DFT results

Crystal; Case; Method; Remark; Energy difference between the polarities (polarized up minus down) [J/m²]
PbTiO3(001) thin-film capacitor (polar tetragonal P4mm phase) with Ni-terminated NiAl(001) electrodes at zero bias (short circuit); 16 cation planes, lower termination TiO2, upper termination PbO, CsCl-structured NiAl electrodes epitaxially strained to the film, no intermixing, single domain; PBEsol on r2SCAN+rVV10 geometries; not checked against measurements; -0.51
wurtzite Al0.67Sc0.33N(0001) film sandwiched between Ti-terminated TiN(111) electrodes under short-circuit conditions; 8 cation planes thick, ordered alloy with zigzag chains of the rarer cation, rock-salt TiN strained to fit the film, single domain, with 1/3 O added for each outermost cation at its top interface; PBEsol on r2SCAN+rVV10 geometries; "not checked against measurements; the electrode is strained by up to 5.6%; an interface reacted"; -0.42
polar Pca2_1 Hf0.5Zr0.5O2(001) slab between the Ti faces of two TiN(111) electrodes shorted together; 8 cation planes thick, ordered alloy, rock-salt TiN strained to fit the film, abrupt single-domain model, polarization counted from cubic fluorite, with La in place of all the outermost cations and 1/2 O removed for each outermost cation at its top interface; LDA on r2SCAN+rVV10 geometries; not checked against measurements; -0.22